DFT results

## YPd₂Si₂, thin (100)-oriented layer, roughly 8 Å in thickness, outermost Pd sites occupied by Pt
HSEsol results
electron work function: 4.42 eV

## NaNiO2 (Pmmn), (100) surface, 8.4 Å film
HSE12 results
largest on-site spin moment: 1.632 μ_B

## Hf4GeSi (P4/mcc), (101) surface, 10.2 Å film
PBEsol results
electron work function: 3.58 eV

## Sc₄Ir₃Ag (No. 166)
HSE06 results
remark: doubtful: it includes the strain energy of another functional's geometry
formation energy: -0.98 eV/atom

## NH₄At (No. 215), (110) face, film 15.4 angstroms in thickness
PET-MAD-S 1.6 (machine-learned potential) results
surface formation energy: 0.14 J/m²

## KPF₆ (potassium hexafluorophosphate) (No. 148), point defect O_F, 16.7% O doping
LDA results
net spin magnetization integrated over the cell: 1 μ_B
largest on-site spin moment: 0.849 μ_B

## MoRu₄Al₃ (No. 139), point defect Cu_Ru, 1 out of 16
SG4 results
average DOS within approximately ±0.4 eV of the Fermi level: 0.367 states/eV per atom

## BaHf₄S₈ (No. 166), point defect N_S (site 2 of 2), 1 out of 16
vdW-DF-cx results
average DOS within approximately ±0.4 eV of the Fermi level: 0.294 states/eV per atom

## MgCu2SnTe4 (P-42m)
PET-OMAD-S (machine-learned potential) results
bulk modulus K: 46 GPa

## HfTi₃Pd₂ (No. 99)
r²SCAN results
average DOS within approximately ±0.4 eV of the Fermi level: 0.693 states/eV per atom

## MoCrC (No. 156), (112̄0) face, film 5.9 angstroms in thickness
PBEsol results
surface formation energy: 3.46 J/m²

## MgV₅Ru₆, thin (001)-oriented layer, ~13 Å slab cut parallel to {110} of the cubic parent structure, with Ni occupying the outermost Ru sites
AM05 results
average DOS within approximately ±0.2 eV of the Fermi level: 1.119 states/eV per atom
spin polarization near the Fermi level: 31.01 %
largest on-site spin moment: 1.631 μ_B

## Ru4CuAl5, (110) film, about 9 Å thick ({310} on the underlying cubic axes)
BEEF-vdW results
average DOS within approximately ±0.2 eV of the Fermi level: 0.676 states/eV per atom

## MgScCu2Ga2 (P-3m1), Au substituting for Cu, 1 in 12
SOGGA results
average DOS within approximately ±0.4 eV of the Fermi level: 0.413 states/eV per atom

## Ca₃Ni₂Sn₄ (No. 12), point defect Sb_Sn (9-fold site), 1 out of 16
PBEsol results
substitutional energy: -0.26 eV

## BeHgS₂ (No. 160), (112̄0) face, film 9.3 angstroms in thickness
MS-PBEl results
electron affinity: 3.92 eV